Calculations on P on Si's site near the interface of SiO2 on Si(001) (model 3) (1.5 Å into the amorphous SiO2 from interface 2, at a site bonded to 4 O) with r²SCAN (remark: one site in one model; shallow levels aren't counted) yield an equilibrium charge state for any Fermi level position in the Si gap of 1 e.